Computed values

Q: What does PBEsol give for rhombohedral AlCu2Sr2 [R-3m, no. 166] (biaxially strained by -2.4% in the (0001) plane)?
A: The average DOS within approximately ±0.2 eV of the Fermi level is 0.649 states/eV per atom and the average in-plane stress (tensile positive) is -3.096 GPa.

Task: estimate the PBEsol result for monoclinic Ni6SnSr2 [C2/m, no. 12] (uniaxial [100] strain of +1%).
Answer: average DOS within approximately ±0.2 eV of the Fermi level 0.884 states/eV per atom, strain energy 0.400 meV/atom and uniaxial stress (tension positive) 0.662 GPa

Task: estimate the revTPSS result for yttrium hypocarbide electride (strained +3.6% in shear between [0001] and [11-20]).
Answer: average DOS within approximately ±0.2 eV of the Fermi level 0.904 states/eV per atom and Fermi velocity averaged over the Fermi surface 2.087 10⁵ m/s

Task: estimate the PBEsol result for tetragonal Au2CuPd5 [I4/mmm, no. 139] ([100] axis strained by +2.25%, remaining dimensions unchanged).
Answer: average DOS within approximately ±0.2 eV of the Fermi level 1.073 states/eV per atom, strain energy 5.477 meV/atom and uniaxial stress (tension positive) 5.694 GPa